Computed values

crystal & space group & functional & calculated width of the largest electronic gap close to EF [eV] & calculated E_LUMO − E_HOMO [eV] & expt. \\
\hline
Sc2InAl3N6 & Pmm2 & HSE & 2.477 & 2.477 & - \\
tetragonal InAgSe2 & - & HISS & 1.451 & 1.451 & band gap 1.24 eV (chalcopyrite, direct) \\